{"formula": "Ag3TaSb2O9", "sg": "P-3m1", "xc": "MACE-MPA-0+D3(BJ) (machine-learned potential)", "remark": "without LO-TO splitting", "top optical phonon [cm-1]": 857}
{"formula": "ordered Mg0.5Zn0.5Te", "sg": "R3m", "xc": "SevenNet-l3i5 (machine-learned potential)", "remark": "without LO-TO splitting", "top optical phonon [cm-1]": 242}
{"formula": "TaGeC2", "sg": "P63mc", "case": "keeping the TaSiC2 lattice", "xc": "LDA", "remark": "without LO-TO splitting", "top optical phonon [cm-1]": 724}
{"formula": "HfSiS", "sg": "P4/nmm", "xc": "PBEsol", "remark": "without LO-TO splitting", "top optical phonon [cm-1]": 374}
{"formula": "ZrHfN", "sg": "Cmmm", "xc": "PET-OMat-S (machine-learned potential)", "remark": "without LO-TO splitting", "top optical phonon [cm-1]": 502}
{"formula": "ordered W0.5Mo0.5O3", "sg": "Amm2", "case": "(001)-plane biaxial strain: -2%", "xc": "CHGNet 0.3.0 (machine-learned potential)", "remark": "without LO-TO splitting", "top optical phonon [cm-1]": 955}
{"formula": "RuPt2Ni3Si3", "sg": "Amm2", "xc": "SevenNet-l3i5 (machine-learned potential)", "remark": "without LO-TO splitting", "top optical phonon [cm-1]": 390}
{"formula": "NiAs-type MnSe", "sg": "P63/mmc", "case": "+3% biaxial strain in the (0001) plane", "xc": "PBE+U", "remark": "without LO-TO splitting", "top optical phonon [cm-1]": 215}